First-principles data

| crystal | symmetry | method | result | experiment |
|---|---|---|---|---|
| EuHO | P4/nmm | r2SCAN+rVV10 | D_calc 6.56 g/cc; crystal binding energy relative to isolated atoms 4.39 eV per atom; Fermi-level density of states 0.52 per eV per atom | - |
| Sc₄Rh₇Ge₆ | Im-3m, cubic | PBE | D_calc 8.12 g/cc; energy above the convex hull of competing phases -64 meV atom⁻¹; crystal binding energy relative to isolated atoms 5.57 eV per atom; Fermi-level density of states 0.49 per eV per atom | density = 8.269 g/cm³ (U4Re7Si6 type, 293 K) |